DFT results

Mg3Ag4In2Ga2 intermetallic [P-3m1, #164]; r²SCAN; volume: 20 Å³ per atom